Task: estimate the HSE06 on r²SCAN geometries result for an O atom (bonded to 2 In and 2 Zn; 3.41 Å from the defect) at an O vacancy holding one H (charge +1; as H on metal; the missing O was bonded to 2 In and 2 Ga; nearest metals Ga at 1.9 Å, In at 2.2 Å, Ga at 2.6 Å, In at 2.8 Å and In at 3.5 Å) in amorphous InGaZnO4 generated with a cooling rate of 270 K/ps (remark: such values missed their lab check; a learned potential made the glass; the sign means little, as η is near 1).
Answer: oxygen-17 quadrupolar coupling C_Q 2.92 MHz

Task: estimate the HSE06 on r²SCAN geometries result for an O atom (bonded to 2 In and 1 Ga; 2.39 Å from the defect) at interstitial H (charge -1; as a hydroxyl; nearest metals Ga at 2.4 Å, In at 2.5 Å, Ga at 3.0 Å, In at 3.3 Å and Ga at 3.3 Å) in amorphous In-Ga-Zn oxide (In:Ga:Zn = 1:2:1) (remark: such values missed their lab check; a learned potential made the glass; metals trap two of the electrons, and in HSE06 such forms are almost never as stable as charge +1; includes a lasting rearrangement of the glass).
Answer: oxygen-17 quadrupolar coupling C_Q 5.91 MHz

Task: estimate the LAK on r²SCAN geometries result for an O atom (of a hydroxyl; neighbours Ga at 1.97 Å (which has 4 O), Zn at 2.09 Å (4 O), In at 2.52 Å (4 O); H at 0.999 Å; 1.0 Å from the defect) at interstitial H (charge -1; as a hydroxyl; nearest metals Ga at 2.4 Å, Zn at 2.6 Å, In at 2.7 Å, In at 2.7 Å and Zn at 3.0 Å) in In-Ga-Zn oxide (amorphous, 1:3:6 metal atomic ratio) (remark: such values missed their lab check; a learned potential made the glass; metals trap two of the electrons, and in HSE06 such forms are almost never as stable as charge +1; the sign means little, as η is near 1).
Answer: oxygen-17 quadrupolar coupling C_Q -4.39 MHz and η (EFG) 0.98

Task: estimate the HSE06 on r²SCAN geometries result for an O atom (bonded to 4 In; to 3 In without the defect; 3.40 Å from the defect) at an O vacancy holding one H (charge -1; as H on metal; the missing O was bonded to 3 In; nearest metals In at 1.8 Å, In at 1.9 Å, In at 2.2 Å, In at 3.5 Å and In at 3.5 Å) in amorphous In2O3 (remark: such values missed their lab check; a learned potential made the glass; it may ionize in a larger cell; metals trap two of the electrons, and in HSE06 such forms are almost never as stable as charge +1).
Answer: oxygen-17 quadrupolar coupling C_Q -2.96 MHz

Q: What does DFT-r2SCAN give for an O atom (bonded to 2 In and 1 Ga at 1.82 to 2.29 Å) in In-Ga-Zn oxide (amorphous, 2:1:3 metal atomic ratio) (defect-free, quenched sample 2) (remark: such values missed their lab check; a learned potential made the glass)?
A: The oxygen-17 quadrupolar coupling C_Q is 5.00 MHz and the η (EFG) is 0.25.

Q: What does LAK on r²SCAN geometries give for an O atom (bonded to 2 In and 1 Ga; 3.12 Å from the defect) at an O vacancy (charge 0; the missing O was bonded to 2 Ga and 1 Zn; nearest metals Ga at 1.6 Å, Ga at 1.6 Å, Zn at 2.4 Å, Zn at 3.2 Å and Zn at 3.6 Å) in In-Ga-Zn oxide (amorphous, 1:1:2 metal atomic ratio) (remark: such values missed their lab check; a learned potential made the glass)?
A: The oxygen-17 quadrupolar coupling C_Q is 5.12 MHz.

Q: What does DFT-r2SCAN give for an O atom (bonded to 2 In and 1 Ga; 3.55 Å from the defect) at an O vacancy (charge 0; the missing O was bonded to 3 In; nearest metals In at 1.8 Å, In at 2.2 Å, In at 2.3 Å, In at 2.8 Å and Ga at 3.8 Å) in a-In-Ga-O (cation ratio In:Ga = 3:1) (remark: such values missed their lab check; a learned potential made the glass; the sign means little, as η is near 1)?
A: The oxygen-17 quadrupolar coupling C_Q is 3.43 MHz and the η (EFG) is 0.92.

Q: What does DFT-r2SCAN give for an O atom (bonded to 2 In and 2 Zn at 1.93 to 2.51 Å) in In-Ga-Zn oxide (amorphous, 5:1:3 metal atomic ratio) (defect-free, quenched sample 2) (remark: such values missed their lab check; a learned potential made the glass)?
A: The oxygen-17 quadrupolar coupling C_Q is 2.67 MHz and the η (EFG) is 0.47.

Q: What does DFT-r2SCAN give for an O atom (bonded to 3 In and 1 Zn; 2.99 Å from the defect) at an O vacancy (charge 0; the missing O was bonded to 3 In; nearest metals In at 1.7 Å, In at 1.8 Å, In at 2.8 Å, In at 3.3 Å and In at 3.7 Å) in a-In-Zn-O (cation ratio In:Zn = 2:1) (remark: such values missed their lab check; a learned potential made the glass)?
A: The oxygen-17 quadrupolar coupling C_Q is -1.59 MHz and the η (EFG) is 0.28.

Task: estimate the DFT-r2SCAN result for an O atom (bonded to 4 In at 2.08 to 2.24 Å) in In-Ga-Zn oxide (amorphous, 4:2:3 metal atomic ratio) (defect-free, quenched sample 5) (remark: such values missed their lab check; a learned potential made the glass).
Answer: oxygen-17 quadrupolar coupling C_Q 2.06 MHz and η (EFG) 0.42

Task: estimate the HSE06 on r²SCAN geometries result for an O atom (bonded to 2 Ga and 1 Zn; 3.98 Å from the defect) at an O vacancy (charge 0; the missing O was bonded to 1 In, 1 Ga and 2 Zn; nearest metals Ga at 1.7 Å, In at 1.9 Å, Zn at 2.4 Å, Zn at 2.9 Å and Zn at 2.9 Å) in In-Ga-Zn oxide (amorphous, 3:1:2 metal atomic ratio) (remark: such values missed their lab check; a learned potential made the glass; includes a lasting rearrangement of the glass).
Answer: oxygen-17 quadrupolar coupling C_Q 5.75 MHz

Task: estimate the HSE06 on r²SCAN geometries result for an O atom (bonded to 1 In and 2 Ga; to 2 In and 2 Ga without the defect; 2.57 Å from the defect) at an O vacancy holding two H (charge +2; as one H on metal and a hydroxyl; the missing O was bonded to 2 Ga and 1 Zn; nearest metals Ga at 1.8 Å, Ga at 1.9 Å, Zn at 2.1 Å, Ga at 2.5 Å and Ga at 3.7 Å) in In-Ga-Zn oxide (amorphous, 2:1:1 metal atomic ratio) (remark: such values missed their lab check; a learned potential made the glass).
Answer: oxygen-17 quadrupolar coupling C_Q 4.48 MHz

Q: What does DFT-r2SCAN give for an O atom (bonded to 2 Ga at 1.76 to 1.80 Å) in Ga2O3 in the amorphous phase (defect-free, quenched sample 3) (remark: such values missed their lab check; a learned potential made the glass)?
A: The oxygen-17 quadrupolar coupling C_Q is -5.66 MHz and the η (EFG) is 0.63.

Q: What does HSE06 on r²SCAN geometries give for an O atom (bonded to 3 In and 1 Zn; to 4 In and 1 Zn without the defect; 3.24 Å from the defect) at an O vacancy holding one H (charge +1; as H on metal; the missing O was bonded to 4 In; nearest metals In at 2.0 Å, In at 2.2 Å, In at 2.8 Å, In at 3.0 Å and In at 3.6 Å) in a-In-Zn-O (cation ratio In:Zn = 5:1) (remark: such values missed their lab check; a learned potential made the glass)?
A: The oxygen-17 quadrupolar coupling C_Q is 1.31 MHz.

Task: estimate the LAK on r²SCAN geometries result for an O atom (bonded to 4 Zn; 3.24 Å from the defect) at an O vacancy holding two H (charge 0; as two H on metals; the missing O was bonded to 2 Ga and 1 Zn; nearest metals Ga at 1.8 Å, Zn at 1.9 Å, Ga at 2.2 Å, Zn at 3.2 Å and Ga at 3.2 Å) in amorphous Ga-Zn oxide (Ga:Zn = 1:1) (remark: such values missed their lab check; a learned potential made the glass).
Answer: oxygen-17 quadrupolar coupling C_Q 2.86 MHz

Q: What does HSE06 on r²SCAN geometries give for an O atom (bonded to 1 In, 1 Ga and 1 Zn; to 2 In, 1 Ga and 1 Zn without the defect; 3.11 Å from the defect) at an O vacancy holding one H (charge +1; as H on metal; the missing O was bonded to 2 In, 1 Ga and 1 Zn; nearest metals In at 2.1 Å, Ga at 2.1 Å, In at 2.2 Å, Zn at 2.4 Å and Zn at 3.4 Å) in In-Ga-Zn oxide (amorphous, 4:1:1 metal atomic ratio) (remark: such values missed their lab check; a learned potential made the glass)?
A: The oxygen-17 quadrupolar coupling C_Q is 3.67 MHz.

Task: estimate the LAK on r²SCAN geometries result for an O atom (bonded to 1 In and 2 Ga at 1.80 to 2.08 Å) in In-Ga-Zn oxide (amorphous, 1:3:2 metal atomic ratio) (defect-free, quenched sample 4) (remark: such values missed their lab check; a learned potential made the glass).
Answer: oxygen-17 quadrupolar coupling C_Q 4.55 MHz

Task: estimate the HSE06 on r²SCAN geometries result for an O atom (bonded to 1 In and 3 Zn; 3.01 Å from the defect) at an O vacancy (charge 0; the missing O was bonded to 2 In and 2 Zn; nearest metals In at 1.7 Å, Zn at 2.3 Å, In at 2.5 Å, Zn at 2.6 Å and Zn at 3.1 Å) in amorphous In-Zn oxide (In:Zn = 1:3) (remark: such values missed their lab check; a learned potential made the glass; it may ionize in a larger cell; includes a lasting rearrangement of the glass).
Answer: oxygen-17 quadrupolar coupling C_Q 2.78 MHz

Task: estimate the LAK on r²SCAN geometries result for an O atom (bonded to 2 Ga and 1 Zn; 3.92 Å from the defect) at interstitial H (charge +1; as a hydroxyl; nearest metals Zn at 2.2 Å, Zn at 2.4 Å, Zn at 2.5 Å, Ga at 2.7 Å and Zn at 2.9 Å) in a-Ga-Zn-O (cation ratio Ga:Zn = 2:1) (remark: such values missed their lab check; a learned potential made the glass).
Answer: oxygen-17 quadrupolar coupling C_Q 4.43 MHz

Q: What does LAK on r²SCAN geometries give for an O atom (bonded to 3 In and 1 Ga at 2.06 to 2.22 Å) in amorphous In-Ga oxide (In:Ga = 1:1) (defect-free, quenched sample 4) (remark: such values missed their lab check; a learned potential made the glass)?
A: The oxygen-17 quadrupolar coupling C_Q is 1.42 MHz.

Task: estimate the HSE06 on r²SCAN geometries result for an O atom (bonded to 1 Ga and 2 Zn; 1.71 Å from the defect) at interstitial H (charge +1; as a hydroxyl; nearest metals Zn at 2.3 Å, Ga at 2.5 Å, Zn at 2.5 Å, In at 2.6 Å and Zn at 2.9 Å) in In-Ga-Zn oxide (amorphous, 1:1:4 metal atomic ratio) (remark: such values missed their lab check; a learned potential made the glass; includes a lasting rearrangement of the glass).
Answer: oxygen-17 quadrupolar coupling C_Q 4.33 MHz

Q: What does HSE06 on r²SCAN geometries give for an O atom (bonded to 1 In and 3 Zn; 3.87 Å from the defect) at interstitial H (charge -1; as H on metal; nearest metals In at 1.8 Å, Zn at 1.9 Å, In at 2.5 Å, In at 2.8 Å and Zn at 2.8 Å) in a-In-Zn-O (cation ratio In:Zn = 1:1) (remark: such values missed their lab check; a learned potential made the glass; usually not the lowest form at this charge)?
A: The oxygen-17 quadrupolar coupling C_Q is -1.53 MHz.